Simulation summary

Cu3GaAl2O6 (copper gallium aluminum oxide) (P-3m1)
functional: DFT (r2SCAN)
bulk modulus B: 184 GPa

Ga2Al2GeO8 (C2/m)
functional: DFT (r2SCAN)
bulk modulus B: 181 GPa

Mg3WO6 (magnesium tungsten oxide) (Pc)
functional: r2SCAN+U
bulk modulus B: 160 GPa

half-Heusler ZrPtSn
functional: DFT (PBEsol)
bulk modulus B: 148 GPa

ScMgNiGa2Al10 (P4mm)
functional: DFT (r2SCAN)
bulk modulus B: 89 GPa

SrTa3O8 (strontium tantalum oxide) (Cmmm)
functional: DFT (r2SCAN)
bulk modulus B: 204 GPa

AlTi3N2 (aluminum titanium nitride) (P6_3/mmc)
functional: DFT (r2SCAN)
bulk modulus B: 194 GPa

ZrTa2N (zirconium tantalum nitride) (P4/nmm)
functional: DFT (r2SCAN)
bulk modulus B: 216 GPa

wulfenite (PbMoO4) (I4_1/a)
functional: DFT (r2SCAN)
bulk modulus B: 76 GPa
measured: bulk modulus = 64 GPa (scheelite type, high-pressure unit-cell compression)

Ti2C (titanium carbide) (P4_2/mnm)
functional: DFT (r2SCAN)
bulk modulus B: 194 GPa

ordered PbSb0.25P0.75 (P-3)
functional: r2SCAN+rVV10
bulk modulus B: 26 GPa

Li2HoYMg2W2N8 (P1)
functional: DFT (r2SCAN)
bulk modulus B: 82 GPa